First-principles data

Formula	System	Theory	Remark	Result
alpha-quartz silica	C substitutional on O, q = +2	r2SCAN	-	Bader charge of Si (one atom 3.9 Å from the defect's centre) 3.21 e; Bader charge of Si (one atom 4.0 Å from the defect's centre) 3.21 e
hydrogenated amorphous silicon carbonitride (SiCN:H) with 39% H (modelled as Si36N22C28H54)	one He atom, at one cell's bottleneck, in a ring of 13 Si, 10 C and 3 N atoms, centred 1.98 Å from the nearest atom of the undisturbed glass, closest contact He to H 2.04 Å, at the transition state	r2SCAN+rVV10	the glass is a bond-switching model	Bader charge of He -0.02 e; largest displacement of an atom of the glass 0.29 Å; strain energy of the glass 0.03 eV
non-crystalline Al₂O₃ with 7.2 F atoms per square nanometre	reaction AlH* + F* + SiH4(g) → AlH2* + SiH3F(g) at a top Al atom (originally bonded to 2 O and 2 F), 1.11 nm² surface cell	rev-vdW-DF2//r2SCAN+rVV10	not checked against measurements; a state may be metastable; one patch of a glass that a learned potential made; the surface is metastable, as it has a lower form	reaction energy of the ligand's uptake 0.96 eV
(110) surface of molybdenum with a 2×1 superstructure of oxygen in threefold hollows at half-monolayer coverage	F atom (in F3S; bonded to S; F-S 1.55 Å; one of 2 alike) of reacted SF6 (split into F3S (on O) and 3 × F (on Mo)), at a coverage of 0.89/nm²	PBEsol ΔSCF on r2SCAN+rVV10 geometries	not checked against measurements; other products may be lower	core-level F 1s binding-energy shift (relative to F bonded to S in gaseous SF6, after adding the adsorbate-free surface's work function) -2.42 eV
sinoite (disilicon dinitride oxide)	Y substitutional on Si	r2SCAN with HSE06 band edges	this method missed its lab check	highest stable charge 3 e; lowest stable charge -1 e
hydroxylated anatase TiO2(001), with 4.7 terminal OH per nm²	O atom (in C2F3O2; bonded to C; accepting an H bond from O) of the adsorbed product of the step OH* + CF3COOH → O2CCF3* + H2O, coverage 0.78 per nm²	r2SCAN ΔSCF on r2SCAN+rVV10 geometries	its lab check passed, but had no case like this; the real surface's full reconstruction is left out; the product may have lower forms	core-level O 1s binding energy (from the vacuum level of the adsorbate-free surface, calibrated to one measured line) 537.61 eV; core-level O 1s binding-energy shift (relative to the substrate's own line) 1.95 eV; initial-state part of the O 1s shift (relative to the substrate's own line) 0.26 eV; final-state (screening) part of the O 1s shift (relative to the substrate's own line) 1.69 eV
the gas-phase dissociative electron attachment e⁻ + TaCl5(NH3) → TaCl5⁻ + NH3	-	r2SCAN-D4//ωB97X-D3(BJ)	not checked against measurements	thermochemical threshold energy at 0 K -1.18 eV
molecule of O₂ occupying an interstice in an amorphous oxide of In and Zn in the atomic ratio 1:3	-	DD-PBE0	a learned potential made the glass; not checked against measurements, and a related check on crystals missed	standard deviation over sites beside voids of the transition level (0/-2) 0.18 eV; standard deviation over sites beside voids of the transition level (0/-1) 0.35 eV; standard deviation over sites beside voids of the transition level (-1/-2) 0.14 eV
gaseous tetraethoxotitanium (Ti(OEt)4)	O atom (bonded to C and Ti; one of 4 alike), single molecule in vacuum	r2SCAN+rVV10	-	bond length O-C 1.40 Å; bond length O-Ti 1.80 Å
HBr on the bare (001) surface of TiSi₂ in the C54 structure	molecular adsorbate, areal density 0.64 nm⁻²	optB88-vdW	the thin slab distorts; the surface is metastable, as it has a lower form; at best metastable, as a reacted form is lower in r2SCAN+rVV10	shortest bond from adsorbate Br to surface Ti 2.76 Å
bare (111) face of copper	tetrakis(tert-butoxo)hafnium adsorbed on a full inhibitor layer of aniline (bound by aniline → C6H6N* + ½ H2; 5.4 per nm²), less one molecule per cell,, 1.48 nm² supercell	rev-vdW-DF2//r2SCAN+rVV10	not checked against measurements	molecular adsorption energy (negative if bound) -0.73 eV
the gas-phase dissociative ionization e⁻ + Al(hfac) → Al⁺ + hfac + 2 e⁻	hfac: hexafluoroacetylacetonato	B2GP-PLYP-D3(BJ)//ωB97X-D3(BJ)	not checked against measurements	thermochemical threshold energy at 0 K 11.30 eV